Computed values

compound	symmetry	theory	average volume per atom [Å³ per atom]
half-Heusler ZrCoAs	-	PET-OMat-S (machine-learned potential)	16.6
TaRuGe	P-6m2, hexagonal	SCAN	15.0